Calculated properties

NaLaTi2O6 [P4/mmm], -2% biaxial strain in the (100) plane
functional: PET-OMAD-S (machine-learned potential)
average volume per atom: 11.3 A^3/atom

Cu5In4Co [P3m1, No. 156]
functional: PET-OMat-S (machine-learned potential)
average volume per atom: 17.5 A^3/atom